{"formula": "Ge(C2H5NO2)(OH)(H2O)⁺ (aq)", "case": "trigonal pyramidal, singlet, ligand bound by 1 carboxyl O, protonated at amine N; ligand, in any protonation state: glycinate", "xc": "B3LYP-D4/C-PCM with no outer waters", "length of the bond between Ge and the carboxyl O of the ligand [Å]": 2.012, "d(Ge–OH) [Å]": 1.845, "Ge–O(H2O) bond length [Å]": 2.140}